Computed values

TaNbO5 [Pm] (+2% uniaxial strain along [100], other dimensions held) was studied in GW (G0W0 from PBE), where its calculated band gap equals 3.15 eV.
AuPd<sub>3</sub>Sn<sub>4</sub> [C2/m] was studied in PBEsol, where its volume per atom equals 20.3 Å3/atom.
GaBPAs [R3m] was studied in r2SCAN, where its density equals 4.570 g/cm3, its average nearest-neighbour interatomic distance equals 2.096 Å, its a-axis lattice constant equals 3.618 Å, its unit-cell parameter c equals 17.92 Å and its average B-site bond length (4 nearest neighbors) equals 2.135 Å.
AgCu<sub>2</sub>Al [R3m] was studied in PBEsol, where its volume per atom equals 13.5 Å3/atom.
Within r2SCAN, HfZrO<sub>4</sub> [I4<sub>1</sub>/a] (uniaxially strained by +1.5% along [001]) is found to have an E<sub>strain</sub> of 2.019 meV per atom and a uniaxial stress (tension positive) of 4.147 GPa.
Within PBEsol, AlBiFe₂O₆ [R3] (fixed TiBiFe₂O₆ cell) is found to have a calculated band gap of 0.18 eV.
AlB<sub>7</sub>N<sub>8</sub> [P-6m2] was studied in PET-OMat-S (machine-learned potential) (remark: doubtful: it includes the strain energy of another functional's geometry), where its formation energy per atom equals -0.88 eV per atom.
Within GFN1-xTB (tight binding), Ga<sub>2</sub>AlP<sub>3</sub> [Cc] (uniaxially strained by +2.25% along [001]) is found to have a volume per atom of 22.4 Å3/atom.